isolated As adatom on the bare InAs(110) surface | transition-state theory on rev-vdW-DF2 with r2SCAN+rVV10's prefactor (remark: the same calculation in r2SCAN+rVV10 missed its lab check on barriers) | Γ_hop per path in the second easiest direction at 25 °C: 0.00030 s⁻¹ | Γ_hop per path in the second easiest direction at 100 °C: 0.52 s⁻¹ | Γ_hop per path in the second easiest direction at 250 °C: 2600 s⁻¹ | Γ_hop per path in the second easiest direction at 400 °C: 300000 s⁻¹
gas-phase reaction Ta(NEt)Br3 → Ta(NEt)Br2 + Br | a collision-limit estimate on ωB97M-V//PBE0-D3(BJ) (remark: not checked against measurements) | log10 of the upper-bound first-order rate constant (s⁻¹) in the high-pressure limit at 200 °C: -25.9 | log10 of the upper-bound first-order rate constant (s⁻¹) in the high-pressure limit at 300 °C: -18.3 | log10 of the upper-bound first-order rate constant (s⁻¹) in the high-pressure limit at 400 °C: -13.0